First-principles data

compound & symmetry & case & functional & remark & surface energy σ [J/m^2] \\
\hline
Mg$_2$Zn$_2$Al & P4/mbm, #127 & (100) surface plane, t$_{film}$ = 16.5 Å & HSE & doubtful: it includes the strain energy of another functional's geometry & 1.0 \\
Ta$_5$NbMo$_6$ & Immm, #71 & (001) surface plane, t$_{film}$ = 6.8 Å & HSE & doubtful: it includes the strain energy of another functional's geometry & 3.1 \\
MnFe5Al6 & Cmmm & (010) surface, 12.1 Å film & SevenNet-0 (machine-learned potential) & - & 1.6 \\
Ir3Rh3Pt & R-3 & (10-11) surface, 11.2 Å film & GGA-PBEsol & - & 3.0 \\
K$_2$NiCl$_4$ & I4/mmm, #139 & (001) surface plane, t$_{film}$ = 15.0 Å & HSE & - & 0.1 \\
Li$_2$CaAg$_2$As$_2$ & R$\bar{3}$m, #166 & (10$\bar{1}$1) surface plane, t$_{film}$ = 11.2 Å & HSE & doubtful: it includes the strain energy of another functional's geometry & 0.8 \\
TiAl$_2$ & Pmmn, #59 & (010) surface plane, t$_{film}$ = 7.5 Å & SG4 & doubtful: it includes the strain energy of another functional's geometry & 1.7 \\
La$_4$CoTe$_2$ & I4/mmm, #139 & (100) surface plane, t$_{film}$ = 9.7 Å & r2SCAN+rVV10 & doubtful: it includes the strain energy of another functional's geometry & 0.7 \\
MgFe$_6$Ge$_4$ & R$\bar{3}$m, #166 & (10$\bar{1}$1) surface plane, t$_{film}$ = 12.6 Å & MACE-MPA-0 (machine-learned potential) & - & 1.5 \\
ordered MnP$_{0.5}$As$_{0.5}$ & Pmn2$_1$, #31 & (100) surface plane, t$_{film}$ = 9.7 Å & LDA & doubtful: it includes the strain energy of another functional's geometry & 2.0 \\
BaZn2AlGe & I4mm & (100) surface, 13.3 Å film & HSE & doubtful: it includes the strain energy of another functional's geometry & 0.8 \\
BaPtGa$_2$ & R$\bar{3}$m, #166 & (11$\bar{2}$0) surface plane, t$_{film}$ = 8.6 Å & GGA-PBEsol & - & 0.9 \\
rhombohedral MgLaSc2Pd4(11-20) & R-3m & 11.4-Å-thick slab & HSE & doubtful: it includes the strain energy of another functional's geometry & 1.2 \\
Rb$_2$NaIrCl$_6$ & P$\bar{3}$m1, #164 & (11$\bar{2}$0) surface plane, t$_{film}$ = 10.5 Å & r²SCAN & - & 0.2 \\
BaIn$_2$Te$_4$ & I422, #97 & (100) surface plane, t$_{film}$ = 12.7 Å & r2SCAN+D3(BJ)-ATM & - & 0.3 \\
HfZrAs$_2$S$_2$ & Imm2, #44 & (100) surface plane, t$_{film}$ = 5.3 Å & r2SCAN+SOC & doubtful: it includes the strain energy of another functional's geometry & 1.2 \\
Hf5VRu4 & P4/mmm & (101) surface, 12.6 Å film & vdW-DF & not the ground state; doubtful: it includes the strain energy of another functional's geometry & 2.6 \\
WMoPt4 & P4/mmm & (110) surface, 7.8 Å film & HSE & doubtful: it includes the strain energy of another functional's geometry & 2.7 \\
Nb$_2$Mo$_3$ & C2/m, #12 & (100) surface plane, t$_{film}$ = 12.9 Å & GGA-PBEsol & - & 3.0 \\
Mg6AuBi2 & P-62m & (10-10) surface, 6.6 Å film & GGA-PBEsol & - & 0.6 \\
Sc$_4$GaC$_2$Sb & P$\bar{6}$m2, #187 & (11$\bar{2}$0) surface plane, t$_{film}$ = 8.3 Å & LDA & doubtful: it includes the strain energy of another functional's geometry & 1.5 \\
SrAuBi$_2$ & P4/nmm, #129 & (100) surface plane, t$_{film}$ = 9.5 Å & r2SCAN+SOC & doubtful: it includes the strain energy of another functional's geometry & 0.4 \\
Al$_2$SSe$_2$ & Imm2, #44 & (110) surface plane, t$_{film}$ = 10.8 Å & HSE & - & 0.4 \\
TbHO2 & P21/m & (010) surface, 7.3 Å film & GGA-PBEsol & - & 1.0 \\
K$_2$TiF$_5$ & Immm, #71 & (100) surface plane, t$_{film}$ = 6.0 Å & r²SCAN & - & 0.5 \\
Sr$_2$Pd$_2$Al & Fdd2, #43 & (100) surface plane, t$_{film}$ = 10.2 Å & PET-OMAD-S (machine-learned potential) & - & 0.9 \\
Sc$_5$Pt$_4$Zn & P4/mmm, #123 & (110) surface plane, t$_{film}$ = 9.4 Å & r2SCAN+rVV10 & - & 1.6 \\
ordered Mn$_2$Ga$_{0.5}$Al$_{2.5}$ & C2/m, #12 & (100) surface plane, t$_{film}$ = 17.7 Å & r2SCAN+rVV10 & doubtful: it includes the strain energy of another functional's geometry & 1.9 \\
Nb$_5$Al & Cmmm, #65 & (010) surface plane, t$_{film}$ = 13.6 Å & PET-MAD-S 1.6 (machine-learned potential) & - & 2.5 \\
Zr$_3$Cr$_2$N$_5$ & C2/m, #12 & (100) surface plane, t$_{film}$ = 4.4 Å & GGA-PBEsol & - & 2.1 \\
Ag$_3$Te$_2$ & P$\bar{4}$2$_1$m, #113 & (001) surface plane, t$_{film}$ = 20.5 Å & MS-B86bl & doubtful: it includes the strain energy of another functional's geometry & 0.2 \\
PdAuIn & R$\bar{3}$m, #166 & (11$\bar{2}$0) surface plane, t$_{film}$ = 8.8 Å & LDA & doubtful: it includes the strain energy of another functional's geometry & 1.0 \\